Simulation summary

vdW-DF2 run on Na2LiVS2Se2 [P2] finished: energy of mixing from Li3VS2Se2 and Na3VS2Se2 in the Cmm2 structure = -2.535 meV/atom